Simulation summary

| Formula | Symmetry | Case | Method | Remark | Result |
|---|---|---|---|---|---|
| SiHMe3 adsorbed on bare Cu2O(111) | - | undissociated, 0.81 molecules/nm² | ωB97M-V//r²SCAN+rVV10 | not checked against measurements; at best metastable, as a reacted form is lower in r2SCAN+rVV10 | adsorption energy (negative if bound) -1.21 eV |
| bare (110)-oriented tungsten surface | - | surface W atom (bonded to 10 W, and to 2 C and Ni of the adsorbate; level with the adsorbate-free surface's top heavy atom) beside the adsorbed product of the step Ni(CO)4 → Ni(CO)3* + CO*, at a coverage of 0.88/nm² | r²SCAN+rVV10 | the product may have lower forms | shortest bond length W-W 2.68 Å; longest bond length W-W 3.18 Å; shortest bond length W-C (to the adsorbate) 2.11 Å; longest bond length W-C (to the adsorbate) 2.72 Å; bond length W-Ni (to the adsorbate) 2.60 Å |
| 4H-SiC | #186 | Pt_i defect, 4H polytype, charge +2, atom: Si with 3 C at 1.80 to 1.99 Å and 1 Pt at 2.19 Å, 2.2 Å from the defect | DFT (r2SCAN) | - | Bader charge of Si (ground state) 2.62 e; change in the Bader charge of Si (from the perfect crystal) -0.12 e |
| orthorhombic HfO2 | #29 | Si_Hf–Ta_Hf pair, q = -2, S = 1/2, approximately C1 symmetry | r²SCAN on HSE06 geometries | the electron may be partly the host's own | net spin on all the Hf atoms 0.09 electrons; net spin on all the O atoms 0.22 electrons; net spin on all the Si atoms 0.00 electrons; net spin on all the Ta atoms 0.69 electrons |
| the reaction MoO2(acac)2(g) + 3 BH3(g) → Mo(s) + 2 CH2CCHCCH(g) + 3 BH2OH(g) + 3 H2O(g) | - | acac: acetylacetonate | ωB97M(2) with measured sublimation enthalpies | the same calculation in ωB97M-V missed its lab check | reaction enthalpy at 298 K 3.22 eV |
| Ru(0001) with no preadsorbed species | - | band of the torsion of CH3 bonded to three Ru (one mode per cell) at the reacting site after the step AlMe2(OiPr) → AlMe(OiPr)* + Me*, A_cell = 1.0 nm² | rev-vdW-DF2 | not checked against measurements; the product may have lower forms | infrared intensity (per cell, field normal to the surface) 0.0 km/mol |
| the aqueous oxidation of the Si-Si bond of SiH(OSiH3)(SiH3)-SiH3 (a cluster model of silicon's native oxide) by H2O2 with HF | - | 3 further explicit waters, etchant at 1 mol/L, its parts already together, multistep oxidation | ωB97M-V/C-PCM//B3LYP-D4 | this method missed its lab check; the change with temperature is unreliable | log10 of the Eyring rate per bond in s⁻¹ (80 °C, 1 mol/L of preassociated etchant) -5.9 |
| bare (111)-oriented nickel surface | - | C atom (in C2H5; bonded to 2 H and C, and to 3 Ni of the surface) of the adsorbed product of the step ZnEt2 → ZnEt* + Et*, at a coverage of 1.20/nm² | r²SCAN ΔSCF on r²SCAN+rVV10 geometries | not checked against measurements; the product may have lower forms | core-level C 1s binding-energy shift (relative to C bonded to 3 H and C in gaseous ZnEt2, after adding the adsorbate-free surface's work function) -1.41 eV; initial-state part of the C 1s shift (relative to C bonded to 3 H and C in gaseous ZnEt2, after adding the adsorbate-free surface's work function) 2.37 eV; final-state (screening) part of the C 1s shift (relative to C bonded to 3 H and C in gaseous ZnEt2, after adding the adsorbate-free surface's work function) -3.78 eV |